We ran r²SCAN on BaC2Ca2F2O6 (space group No. 63) and found that its magnetic moment is 0.00 Bohr magnetons per atom.

We ran r²SCAN on Al5Ti (space group No. 65) and found that its magnetic moment is 0.00 Bohr magnetons per atom.

When Ca2Pt2Sb (space group No. 71) is calculated with r²SCAN, the magnetic moment is 0.00 Bohr magnetons per atom.

We ran HSEsol on Sr2F5 (space group C2/m) and found that its magnetic moment is 0.00 Bohr magnetons per atom.

We ran HSE06 on Co8NiRh15S32 (space group No. 12) (remark: the magnetic order is undecided) and found that its magnetic moment is 0.02 Bohr magnetons per atom.

When HgO16Zn15 (space group No. 8) is calculated with r2SCANh, the magnetic moment is 0.00 Bohr magnetons per atom.

We ran r²SCAN on MgSi16Zr15 (space group No. 8) and found that its magnetic moment is 0.00 Bohr magnetons per atom.

We ran r²SCAN on Ga2NY4 (space group No. 139) and found that its magnetic moment is 0.00 Bohr magnetons per atom.

We ran r²SCAN on Co12P7Sc2 (space group No. 174) and found that its magnetic moment is 0.29 Bohr magnetons per atom.

We ran r²SCAN on AlMg15 (space group No. 187) and found that its magnetic moment is 0.00 Bohr magnetons per atom.

We ran r²SCAN on N5O2Zr5 (space group No. 12) and found that its magnetic moment is 0.00 Bohr magnetons per atom.

When Ti2CrB6 (space group P6/mmm) is calculated with r²SCAN, the magnetic moment is 0.22 Bohr magnetons per atom.

When Cu2InZr (space group No. 225) is calculated with r²SCAN, the magnetic moment is 0.00 Bohr magnetons per atom.

We ran r2SCAN+rVV10 on Cu2HfRh (space group No. 139) and found that its magnetic moment is 0.00 Bohr magnetons per atom.

When C5TaTi5 (space group No. 8) is calculated with r²SCAN, the magnetic moment is 0.00 Bohr magnetons per atom.

We ran r²SCAN on PdAg2Au2 (space group P-1) and found that its magnetic moment is 0.00 Bohr magnetons per atom.